Formula, Symmetry, Case, Theory, Remark, Antisite fraction at 1000 K (MLIP cluster expansion scaled to DFT) [%], "Ordering energy from an MLIP-based cluster expansion, scaled to DFT [meV per atom]"
TiVB₂, Amm2, pair: Ti V, "PET-OMATPES, in a cluster expansion on structures that the potential relaxed and DFT didn't", not scaled to DFT, 50, 6
Nb₅C₄N, C2/m, pair: C N, "PET-MAD, in a cluster expansion on structures that the potential relaxed and DFT didn't", not scaled to DFT, 80, 4
CuPt-ordered InGaP2, R3m, pair: Ga In, "PET-MAD, in a cluster expansion on structures that the potential relaxed and DFT didn't", not scaled to DFT, 50, -16
BaLaY₃Si₃O₁₃, P2₁, pair: La Y, "PET-MAD, in a cluster expansion on structures that the potential relaxed and DFT didn't", not scaled to DFT, 72.8, 1